Q: What does vdW-DF2 give for triclinic Sn3SiAs4S4 (space group P1) (remark: doubtful: it relaxed to a cell whose proportions differ from the given one's by over 8%)?
A: The mean electron effective mass is 0.44 electron masses.

Q: What does SCAN give for As substituting for Se in antifluorite Na2Se (space group Fm-3m) (1 in 8)?
A: The calculated widest gap near the Fermi level is 1.662 eV and the calculated gap between filled and empty levels is 0.000 eV.

Task: estimate the HSEsol result for CuTa2O6 (space group P-1) (remark: not the ground state).
Answer: calculated band gap 3.35 eV
As measured, CuTa2O6 (phase not stated) has a band gap of 2.4 eV (approximate).

Q: What does DFT (LDA) give for a (100) surface slab of BaRuIrAs2 (~8 Å thick, outermost Ru replaced by Cu)?
A: The calculated band gap is 0.00 eV.

Q: What does DFT (r2SCAN) give for tetragonal CaY2Cu(110) surface (space group P4/mmm) (9.9 Å thin film)?
A: The mean distance to the nearest neighbour is 3.026 Å, the distance between the film's outermost nuclei is 8.045 Å and the shortest distance between two atoms is 2.803 Å.

Q: What does HISS give for neutral antisite cadmium on the tin sublattice (site 2 of 2) in rhombohedral CdSn3Se4 (space group R-3m) (32-atom supercell)?
A: The calculated widest gap near the Fermi level is 0.429 eV and the calculated gap between filled and empty levels is 0.429 eV.

Task: estimate the DFT (PBEsol) result for hexagonal ZrMn6AlSn5 (space group P-6m2).
Answer: volume 16.1 Å³ per atom

Q: What does hybrid DFT (HSE06) give for rhombohedral Ti3Nb2Al2 (space group R-3m) (remark: doubtful: it includes the strain energy of another functional's geometry)?
A: The formation energy is -0.26 eV per atom.

Task: estimate the r2SCAN+SOC result for a neutral boron vacancy in monoclinic Ca3Ir2B (space group C2/c) (24-atom supercell).
Answer: density of states within about 0.4 eV of the Fermi level 0.443 states/eV per atom

Q: What does hybrid DFT (HSE06) give for a neutral tantalum vacancy in monoclinic Ta2WV3C6 (space group C2/m) (24-atom supercell)?
A: The density of states within about 0.4 eV of the Fermi level is 0.294 states/eV per atom.

Task: estimate the DFT (r2SCAN) result for tetragonal Hf2Ni2Sn(100) surface (space group P42/mnm) (7.0 Å thin film).
Answer: density of states within about 0.4 eV of the Fermi level 0.674 states/eV per atom

Task: estimate the hybrid DFT (HSE06) result for a substitutional niobium impurity at the zirconium site in monoclinic ScZr4 (space group C2/m) (1 out of 24).
Answer: density of states within about 0.4 eV of the Fermi level 1.138 states/eV per atom